First-principles data

formula & space group & functional & remark & result & experiment \\
\hline
Sn & Pm-3n & mBEEF & - & theoretical band-gap energy 0.00 eV & Sn (α, Fd-3m): band gap 0.0 eV (300 K) \\
ordered In0.6Al0.4P0.2Sb0.8 & R3m & r²SCAN & without LO-TO splitting & highest-frequency Γ mode without LO–TO splitting 415 1/cm & - \\
TaRh2Cu & Pmmm & SCAN & - & D(E) averaged from about 0.2 eV below to about 0.2 eV above EF 0.357 states/eV per atom; average Fermi velocity 3.264 10⁵ m/s & - \\
WC-type TaAs & - & vdW-DF3-opt2 & - & D(E) averaged from about 0.2 eV below to about 0.2 eV above EF 0.144 states/eV per atom & - \\